crystal	space group	system	method	remark	result
monoclinic hafnia	-	oxygen–silicon defect pair (Oᵢ–Si_Hf), charge +1, spin 1/2, about C1 symmetry, nucleus: O with 1 Si at 1.77 Å and 2 Hf at 2.08 to 2.18 Å, 2.28 Å from the atom with the most spin	DFT-HSE06	-	isotropic hyperfine interaction with the oxygen-17 nucleus -16.3 MHz; axial component of the ¹⁷O hyperfine tensor, (A∥ − A_iso)/2 -14.7 MHz; CQ(¹⁷O) -3.19 MHz; EFG asymmetry (Vxx − Vyy)/Vzz 0.14; site spin magnetisation (Voronoi-cell integration) 0.083 electrons; atomic s spin population ρs (PAW sphere) 0.003 electrons
quartz (silica)	#154	vacancy–germanium defect pair (V_O–Ge_Si), charge +1, spin 1/2, about C1 symmetry, nucleus: O with 1 Si at 1.61 Å and 1 Ge at 1.75 Å, 1.75 Å from the atom with the most spin, the highest in isotropic coupling's size of 3 such	r²SCAN on HSE06 geometries	this charge is never the stable one; in a test radical the isotropic part was over 25% off the all-electron value	isotropic hyperfine interaction with the oxygen-17 nucleus -98.8 MHz; axial component of the ¹⁷O hyperfine tensor, (A∥ − A_iso)/2 -14.6 MHz